First-principles data

Within DFT-r2SCAN, KAgZn3S2O2 (Cm) (remark: doubtful: the cell and its end members may not have kept one structure) is found to have an energy of mixing from KAgZn3O4 and KAgZn3S4 in the Cm structure of 67.90 meV/atom.